First-principles data

When a (101)-oriented surface of Cu2CoBr4 in I-42m (slab thickness = 4.9 Å) is calculated with PBEsol+DMFT, the calculated band gap is 2.92 eV.